* clean m-HfO$_{2}$($\bar{1}$11), surface O atom (bonded to Hf, and to Hf of the adsorbate; 0.4 Å above the adsorbate-free surface's top heavy atom) beside the adsorbed product of the step HfCl3* → HfCl2* + Cl* (earlier: HfCl4 dissociates at its bond to Cl), adsorption density 0.76 nm⁻²: PBEsol ΔSCF on r²SCAN+rVV10 geometries (remark: its lab check passed, but had no case like this; the product may have lower forms) core-level O 1s binding energy (from the vacuum level of the adsorbate-free surface, calibrated to one measured line) 535.12 eV, core-level O 1s binding-energy shift (relative to the substrate's own line) -0.53 eV
* ZrO$_{2}$, tetragonal, S.G. P42/nmc, 12.5% of cation sites occupied by Ce, in-plane lattice fixed to the polar phase's (111) plane at +2% biaxial strain, most stable orientation of this phase, one Zr$_{28}$Ce$_{4}$O$_{64}$ special quasirandom structure: r²SCAN+rVV10 (remark: not checked against measurements; the tetragonal cell is distorted, and is tetragonal only on average) shortest edge of the pseudocubic cell 5.154 Å, middle edge of the pseudocubic cell 5.168 Å, longest edge of the pseudocubic cell 5.296 Å
* interstitial O in a stack of amorphous HfO2 between W(110) electrodes, 1.2 Å from the electrode's outer plane at interface 1, 8.8×10¹³ per cm²: PBEsol (remark: one site in one model; includes a wider rearrangement of the stack; only its sign was checked against measurements) shift of the electron barrier (positive if the effective work function rises) 0.03 eV
* CoSi (P213), interstitial H: r²SCAN + defect scattering theory (remark: not checked against measurements; only the initial slope, as a whole at.% may add far less; may not be converged with the cell's size) residual resistivity in the dilute limit 50.0 μΩ cm per at.%
* Ru(C2H5)Cp(CO)2 adsorbed on Ru(10-11): rev-vdW-DF2 (remark: this method missed its lab check; some starts fell apart, so it may be short-lived) adsorption energy (negative if bound) -3.37 eV, formation energy (against Ru(s), CH4(g), H2O(g) and H2(g)) 7.83 eV
* the gas-phase dissociative electron attachment e⁻ + nOctSH → CH3CH2CH2CH2CH2CH2CH2 + CH2SH⁻, parent molecule: 1-octanethiol: PBE0-D3(BJ)//ωB97X-D3(BJ) (remark: not checked against measurements) thermochemical threshold energy at 0 K 2.94 eV
* ZrO$_{2}$ in the tetragonal P42/nmc structure with La replacing 12.5% of the cations, charge-balanced by vacancies on 3.12% of the O sites, in-plane lattice fixed to the polar phase's (001) plane at +2% biaxial strain, most stable orientation of this phase, one Zr$_{28}$La$_{4}$O$_{62}$ special quasirandom structure: PBEsol (remark: not checked against measurements; the tetragonal cell is distorted, and is tetragonal only on average) calculated band gap (counting any defect levels) 3.74 eV
* gaseous V(NMe2), name: (dimethylamido)vanadium: ωB97X-D3(BJ) zero-point energy 2.214 eV
* a-Ta$_{2}$O$_{5}$ with 4.7 OH/nm², reaction O-H* + Ti(NMe2)4 → O-Ti(NMe2)3* + HNMe2 (first ligand exchange), 1.27 nm² supercell: rev-vdW-DF2//r²SCAN+rVV10 (remark: not checked against measurements; one patch of a glass that a learned potential made) adsorption energy before reaction (negative if bound) -1.04 eV, reaction energy (from the separated reactants to the separated products) -1.58 eV, reaction energy (from the separated reactants to the separated products, at the best site found) -1.62 eV, reaction energy (from the separated reactants to the adsorbed products, before desorption) -1.96 eV, desorption energy of the gaseous product 0.38 eV
* dissociation of adsorbed SiClI$_{2}$ into adsorbed SiI$_{2}$ and an adsorbed Cl atom on Ni-terminated δ-Ni$_{2}$Si(100) (axes b < a < c): RPBE//rev-vdW-DF2 (remark: a bond is so stretched that an adsorbate may be little more than its pieces; the barrier may be far too high, as the path may not begin at the reactant's lowest pose) activation barrier from the adsorbed reactant 0.51 eV
* the gas-phase dissociative ionization e⁻ + FeBr(CO)4 → FeBr(CO)3 + CO⁺ + 2 e⁻: r²SCAN-D4//ωB97X-D3(BJ) (remark: not checked against measurements; a ground state's spin is unsure) thermochemical threshold energy at 0 K 15.18 eV
* reaction SiH$_{3}$(NH$_{2}$)⁺(g) → SiH$_{3}$(g) + NH$_{2}$⁺(g): ωB97M-V//ωB97X-D3(BJ) (remark: not checked against measurements) dissociation energy at 0 K 6.03 eV